Within rVV10, TiMoS2Se2 in P3m1 is found to have a calculated band gap of 0.00 eV. Zn3Cu2O5 in Immm was studied in SevenNet-l3i5 (machine-learned potential) (remark: without LO-TO splitting), where its maximum zone-center phonon frequency (no LO-TO splitting) equals 753 cm⁻¹. Ba3Ga2O6 in I4/mmm (at 5 gigapascals) was studied in r2SCAN meta-GGA, where its cell volume per atom equals 14.8 Å3/atom. ScInAlN3 in P3m1 (-2.4% [0001] uniaxial strain) was studied in r2SCAN meta-GGA, where its mean transverse normal strain equals 0.836 %. Within HSE06 hybrid DFT, Cr3Pt7 in C2/m is found to have an electronic density of states near the Fermi level (within about 0.2 eV) of 0.604 states/eV per atom, a spin polarization around the Fermi energy of 41.96 % and a largest atomic spin magnetic moment of 3.500 Bohr magnetons. Experimentally, Cr1.2Pt2.8 (alloy, Cu3Au type, Pm-3m) has an ordered moment of 2.56 μB (for Cr, 300 K, assuming equal Cr moment on both sites, neutron diffraction plus magnetization). Within HSE06 hybrid DFT, In2Sn5 in R-3m (remark: doubtful) is found to have an electronic density of states near the Fermi level (within about 0.2 eV) of 0.611 states/eV per atom. Within rVV10, C12H4I4Se2S4 in P-1 (at 6 gigapascals) is found to have a cell volume per atom of 14.8 Å3/atom. Within DFT (PBEsol), Mg2Mn2S3Se in Cm (+3% uniaxial strain along [001]) is found to have a me* of 1.43 m_e.